amorphous InGaZnO4, In atom (neighbours O at 2.05, 2.11, 2.12, 2.27 and 2.33 Å; nearest metal Zn at 3.10 Å; 2.47 Å from the defect) at interstitial H (charge 0; as H on metal; nearest metals Zn at 1.8 Å, Zn at 2.4 Å, Ga at 2.4 Å, In at 2.5 Å and In at 2.9 Å) | r2SCAN (remark: a learned potential made the glass; this form is never the stable one in HSE06) | Ns↑ − Ns↓ in the atom's PAW sphere -0.003 electrons | α minus β p-electron population in the atom's PAW sphere -0.001 electrons | nd↑ − nd↓ in the atom's PAW sphere 0.003 electrons
parallel-plate capacitor of wurtzite-type AlN(0001) with both Al(001) plates grounded, thickness 8 cation planes, fcc-Al strained in plane to the ferroelectric, atomically sharp interfaces, monodomain, plane index increasing along P | r2SCAN+rVV10 (remark: not checked against measurements; an electrode reconstructed) | layer-averaged cation Bader charge (cation layer 1) 2.39 e | layer-averaged cation Bader charge (cation layer 2) 2.40 e | layer-averaged cation Bader charge (cation layer 3) 2.40 e | layer-averaged cation Bader charge (cation layer 4) 2.40 e | layer-averaged cation Bader charge (cation layer 5) 2.40 e | layer-averaged cation Bader charge (cation layer 6) 2.40 e